Computed values

Within PBEsol, the band of the antisymmetric C-H stretch of CH3 bonded to N (one mode per cell) at the reacting site after the step Si-H* + Hf(NEtMe)4 → Si-NEtMe* + HfH(NEtMe)3 on H/Si(100)-(2×1) at 1 ML coverage (one H on each dimerized Si) (1.2 nm² cell) (remark: the product may have lower forms) is found to have a harmonic frequency of 3010 1/cm.
Within PBEsol at r²SCAN's lattice, interstitial H next to interstitial O in alpha-quartz SiO2 (P3221) (charge 0, C1 symmetry, local vibrational mode: the 2nd highest of 2, a bend or wag of H across its bond to O, in a phonon gap) (remark: its lab check passed, but had no case like this) is found to have a harmonic vibrational frequency of 970 1/cm.
Within RPBE at r²SCAN's lattice, C on O's site next to S on O's site in monoclinic HfO2 (P21/c) (charge -2, at a 4-fold site of O and a 3-fold site of O, C1 symmetry, local vibrational mode: the only one) (remark: its lab check passed, but had no case like this; may lie within the host's longitudinal optical band) is found to have a harmonic vibrational frequency of 870 1/cm.
Within RPBE at r²SCAN's lattice, a Mg–Hf defect pair (MgSi–HfSi) in beta-N4Si3 (charge -1, C1 but nearly Cs symmetry, local vibrational mode: the highest of 2, mostly of atoms other than the defect's Mg) is found to have a harmonic vibrational frequency of 1209 1/cm.